DFT results

When the (111) surface plane of LiPd2Ga (P4/mmm) is calculated with r²SCAN, the surface formation energy is 1.18 J/m2.
We ran r²SCAN on the (10-12) surface plane of Sc2B2S (P-6m2) and found that its surface formation energy is 1.52 J/m2.
We ran r²SCAN on the (210) surface plane of LuHfAu4 (P4/mmm) and found that its surface formation energy is 1.55 J/m2.
We ran r2SCAN+rVV10 on the (100) surface plane of Ba3PbSe4 (Pm-3m) and found that its surface formation energy is 0.38 J/m2.
We ran r2SCAN+rVV10 on the (118) surface plane of ordered Ge0.75Si0.25S2 (P-4m2) and found that its surface formation energy is 0.70 J/m2.
When the (110) surface plane of Mo2TcGe (P42/mmc) is calculated with GGA-PBEsol, the surface formation energy is 2.32 J/m2.
We ran r2SCAN+rVV10 on the (101) surface of defect chalcopyrite HgGa2Se4 (I-4) and found that its surface formation energy is 0.52 J/m2.
We ran r²SCAN on the (211) surface plane of Zn3BeSe4 (P-43m) and found that its surface formation energy is 0.66 J/m2.
We ran r²SCAN on the (111) surface plane of sulvanite-type copper vanadium telluride (remark: may be polar) and found that its surface formation energy is 0.53 J/m2.
We ran r2SCAN+rVV10 on the (151) surface of In4Bi3 (Cmcm) (remark: perhaps lowered by a distortion) and found that its surface formation energy is 0.53 J/m2.
When the (010) surface of CsGaHf2O6 (Immm) is calculated with r²SCAN, the surface formation energy is 0.31 J/m2.
We ran r²SCAN on the (2-1-16) surface plane of ZnNi(BO3)2 (R-3) (treated as non-magnetic) and found that its surface formation energy is 1.43 J/m2.
When the (0001) surface plane of Hf3C2 (P-3m1) is calculated with r2SCAN+D4, the surface formation energy is 1.89 J/m2.
We ran r2SCAN+rVV10 on the (001) surface of Ag3Br (I4/mmm) and found that its surface formation energy is 0.15 J/m2.
When the (101) surface plane of Gd5Y3O12 (I212121) is calculated with r²SCAN, the surface formation energy is 1.28 J/m2.
We ran r²SCAN on the (110) surface plane of In2PN (I-42d) and found that its surface formation energy is 0.96 J/m2.
We ran r2SCAN+rVV10 on the (10-11) surface plane of HfTa4As5 (R3m) and found that its surface formation energy is 1.48 J/m2.
When the (010) surface plane of Ag2AuTaS4 (Pmn21) is calculated with r2SCAN+rVV10, the surface formation energy is 0.35 J/m2.
When the (110) surface plane of La2YMg2 (I4/mmm) is calculated with r²SCAN, the surface formation energy is 0.84 J/m2.
We ran r²SCAN on the (10-11) surface plane of epsilon-niobium(III) nitride and found that its surface formation energy is 1.90 J/m2.
We ran r²SCAN on the (111) surface plane of ErMgHg2 (Fm-3m) and found that its surface formation energy is 1.04 J/m2.
When the (100) surface plane of (C2H6)(CH4)(HCl)2(PBrF2) (P-1) (differently terminated) is calculated with r2SCAN+rVV10 (remark: perhaps lowered by a distortion), the surface formation energy is 0.07 J/m2.
When the (110) surface of MgNb2O4 (Pnnm) is calculated with r²SCAN, the surface formation energy is 1.82 J/m2.
When the (10-11) surface plane of molybdenum dioxydifluoride (R3c) is calculated with r²SCAN, the surface formation energy is 0.16 J/m2.
We ran r2SCAN+rVV10 on the (112) surface plane of Cu6Mn13Ga5Te24 (C222) and found that its surface formation energy is 0.56 J/m2.
We ran r2SCAN+rVV10 on the (0001) surface plane of Pt2IrTe4 (R-3m) and found that its surface formation energy is 0.37 J/m2.
We ran r2SCAN+U on the (11-20) surface plane of CrHfSbO6 (P-31c) and found that its surface formation energy is 1.65 J/m2.
We ran r²SCAN on the (100) surface plane of SrIF5 (Cm) (remark: may be polar) and found that its surface formation energy is 0.41 J/m2.
When the (101) surface of Si11As7 (P2/m) is calculated with r²SCAN, the surface formation energy is 0.28 J/m2.
We ran r²SCAN on the (10-15) surface plane of Ti4SiC3 MAX phase and found that its surface formation energy is 2.93 J/m2.
We ran r²SCAN on the (21-34) surface plane of PbSnS2 (R-3m) and found that its surface formation energy is 0.22 J/m2.
We ran r²SCAN on the (0001) surface plane of Sc6Os6Ge3SiB2 (P-6) and found that its surface formation energy is 2.22 J/m2.